Within r2SCAN+rVV10, an MFM capacitor of tetragonal (P4mm) PbZr0.5Ti0.5O3 (001) with its Ir-terminated IrAl(001) top and bottom electrodes shorted (17 cation planes thick, ending in PbO, ordered alloy, CsCl-type IrAl strained to fit the film, abrupt single-domain model, planes counted from the interface that the polarization points away from) (remark: not checked against measurements; the electrode is strained by up to 5.7%) is found to have an out-of-plane polar off-centering of cations relative to anions in cation plane 1 of 0.55 Å, an out-of-plane polar off-centering of cations relative to anions in cation plane 2 of 0.33 Å, an out-of-plane polar off-centering of cations relative to anions in cation plane 3 of 0.49 Å, an out-of-plane polar off-centering of cations relative to anions in cation plane 4 of 0.36 Å, an out-of-plane polar off-centering of cations relative to anions in cation plane 5 of 0.49 Å and an out-of-plane polar off-centering of cations relative to anions in cation plane 6 of 0.36 Å.

Within r2SCAN+rVV10//rev-vdW-DF2, CH3N(CH3)CHC(CH2)O on the Ni/Si-terminated NiSi(010) surface (b < a < c setting) (remark: the same calculation in rev-vdW-DF2 missed its lab check) is found to have a formation energy w.r.t. CH4(g) + H2O(g) + NH3(g) + H2(g) of 3.62 eV.

PH3* → PH2* + H* on the Al-terminated NiAl(100) surface was studied in harmonic transition-state theory on rev-vdW-DF2 (remark: this method missed its lab check on barriers), where its lg(k_fwd/s⁻¹) at 200 °C equals 9.5, its lg(k_fwd/s⁻¹) at 300 °C equals 10.0, its lg(k_fwd/s⁻¹) at 400 °C equals 10.4, its lg(k_rev/s⁻¹) at 300 °C, site-normalised, unit coverages equals -0.3 and its log10 of the fraction of gas-phase collisions with the surface that lead to reaction at 300 °C equals 0.0.

A surface Rh atom (bonded to 9 Rh, and to S of the adsorbate; 0.1 Å above the adsorbate-free surface's top heavy atom; one of 2 alike) beside intact adsorbed MeSH on bare Rh(111) surface (adsorbed at a surface density of 1.01 × 10¹⁴ per cm²) was studied in PBEsol ΔSCF on r2SCAN+rVV10 geometries (remark: its lab check passed, but had no case like this; at best metastable, as a reacted form is lower), where its binding energy of the Rh 3d5/2 photoemission line (zero at the Fermi level, calibrated using one measured line) equals 307.08 eV and its Rh 3d5/2 BE shift from the substrate signal equals -0.14 eV.